compound, theory, remark, theoretical bandgap energy with band tails omitted [eV]
amorphous Ge30As27S43, DFT-HSE06, a learned potential made the glass, 2.24
Ge15Si20As25S40 glass (at.%), DFT-HSE06, a learned potential made the glass, 2.27
Ge25As9Se66 glass (at.%), DFT-HSE06, a learned potential made the glass, 2.31
Si18Se14.8S67.2 glass (at.%), r2SCAN+D3, a learned potential made the glass, 2.45
amorphous Ge15Te85, DFT-HSE06, a learned potential made the glass, 1.22
Ga15Ge21S64 glass (at.%), DFT-HSE06, a learned potential made the glass, 2.93
Ge32As14Sb14S40 glass (at.%), DFT-HSE06, a learned potential made the glass, 1.82
amorphous As24Ge11.5Si10S54.5, r2SCAN+D3, a learned potential made the glass, 2.12
Ge20As24S56 glass (at.%), r2SCAN+D3, a learned potential made the glass, 2.15
amorphous Si18S82, r2SCAN+D3, a learned potential made the glass, 2.71
Ge27S73 glass (at.%), DFT-HSE06, a learned potential made the glass, 3.06
amorphous As24Ge11.5Se38.1Te26.4, r2SCAN+D3, a learned potential made the glass, 1.42